We ran r2SCAN meta-GGA on MgCu2SiTe3S (Pc) and found that its formation enthalpy is -0.44 eV atom⁻¹.
When monoclinic Mo3Ta5 (C2/m, monoclinic) is calculated with PET-MAD-S 1.6 (machine-learned potential), the formation enthalpy is -0.16 eV atom⁻¹.